| Crystal | Symmetry | Case | Theory | Result |
|---|---|---|---|---|
| Cd3In3As2PSe3 | No. 25 | - | r2SCAN meta-GGA | shear modulus 22 GPa; Young's modulus 58 GPa |
| MnFe5Si4 | No. 63 | - | r2SCAN meta-GGA | calculated band gap 0.00 eV |
| Sc2BeAs | Pmmn | - | DFT (PBEsol) | bulk modulus 79 GPa |
| Sc4RuCl6(010) surface | No. 55 | - | r2SCAN+rVV10 | surface energy 0.26 J/m2 |
| Ti4Au8N3(0001) surface | No. 164 | - | r2SCAN meta-GGA | surface energy 0.90 J/m2 |
| CsNb4O10 | No. 14 | - | r2SCAN meta-GGA | bulk modulus 42 GPa |
| Sn12V5S22 | No. 2 | - | HSE06 hybrid DFT | calculated band gap 0.00 eV |
| Sc2VO4(PO4) | No. 119 | (100) surface plane | r2SCAN meta-GGA | ionization potential 7.79 eV |